First-principles data

the reaction Ru(CH2CHCHCH2)(PhEt)* → Ru(cyclo[C(CHCH3)CHCHCHCHCH])(CH2CHCHCH2)* + H* on Ru(0001) precovered with 7.5 CO per nm² (1.59 nm² cell, PhEt: ethylbenzene) was studied in rev-vdW-DF2, where its stretched C-H bond length in the TS geometry (bond breaking) equals 1.50 Å, its ν‡ (magnitude of the imaginary frequency, fixed slab) equals 841 cm-1, its net Bader charge of the adsorbate at the transition state equals 0.22 e and its ZPE difference between transition state and initial state equals -0.11 eV.